Crystal	Symmetry	Theory	Result
Nd3Sb5O12	I-43m	r²SCAN	number of electrons in occupied 5d states per Nd atom 1.2; occupied Nd 5d band centre relative to the VBM -3.17 eV; number of electrons in occupied 5s states per Sb atom 1.5; occupied Sb 5s band centre relative to the VBM -6.03 eV; number of electrons in occupied 5p states per Sb atom 1.6; occupied Sb 5p band centre relative to the VBM -3.22 eV
triclinic C₁₂H₁₈N₂O₃S	P1̄, triclinic	r2SCAN+rVV10	number of electrons in occupied 2p states per N atom 4.0; occupied N 2p band centre relative to the VBM -4.68 eV; number of electrons in occupied 3p states per S atom 1.5; occupied S 3p band centre relative to the VBM -6.83 eV
orthorhombic Y₃Mg₂Pd₂CuAl	Amm2, orthorhombic	r²SCAN	number of electrons in occupied 3p states per Al atom 2.7; band center ε_3p − E_F of occupied Al states -2.43 eV
Ba2CdZnAs2F2	P-4m2	r²SCAN	number of electrons in occupied 4s states per As atom 1.8; occupied As 4s band centre relative to the VBM -10.33 eV; number of electrons in occupied 4p states per As atom 4.7; occupied As 4p band centre relative to the VBM -2.05 eV; number of electrons in occupied 2p states per F atom 5.7; occupied F 2p band centre relative to the VBM -5.60 eV